Simulation summary

We ran AM05 on hexagonal strontium nickelate (#194) and found that its mean atomic volume is 11.8 A^3/atom.

When orthorhombic Ni-Au-Cu-Sn compound NiAu2CuSn2 (#71) is calculated with TM, the mean atomic volume is 17.2 A^3/atom.

When cubic Tl2RbAsF6 (#225) is calculated with MS-PBEl, the mean atomic volume is 21.4 A^3/atom.

We ran r2SCAN+D3(BJ) on tetragonal C4H12Br2CuN20 (#104) and found that its mean atomic volume is 10.6 A^3/atom.